Computed values

We ran r2SCAN on AgCrZrS$_{4}$ in P2/m and found that its electric field gradient (EFG) V$_{zz}$ at zirconium nuclei is -1.86 ×10²¹ V/m², its electric field gradient asymmetry η at the zirconium nucleus is 0.03, its magnitude of e²qQ/h at the Zr site is 7.93 MHz and its highest Zr NQR frequency is 2.38 MHz.
We ran r2SCAN on TbCoGe in Pnma and found that its electric field gradient (EFG) V$_{zz}$ at cobalt nuclei is 4.69 ×10²¹ V/m², its electric field gradient asymmetry η at the cobalt nucleus is 0.64, its magnitude of e²qQ/h at the Co site is 47.6 MHz, its highest Co NQR frequency is 9.77 MHz, its electric field gradient (EFG) V$_{zz}$ at germanium nuclei is -2.93 ×10²¹ V/m² and its electric field gradient asymmetry η at the germanium nucleus is 0.85.